When an O vacancy with extra H and F, near the a-HfO₂/a-SiO₂ interface (0.3 Å into the amorphous HfO2 from interface 1) is calculated with hybrid DFT (HSE06) (remark: one site in one model; this method missed its lab check), the trap energy ET − EV for the +2/0 transition, with respect to the a-HfO₂ valence band is 2.96 eV.

We ran DFT (PBEsol) on the band of the Hf-N stretch of N bonded to two C and Hf (mixed with the torsion of CH3 bonded to N; the lower in wavenumber of 2 such; one mode per cell) at the reacting site after the step Hf(NMe2)4 → Hf(NMe2)3* + NMe2* on Ru(0001) covered by a quarter monolayer of hcp-hollow O in a (2×2) structure (1.0 nm² cell) (remark: the product may have lower forms) and found that its mean bond length ⟨r⟩ of the stretching bonds is 2.070 Å.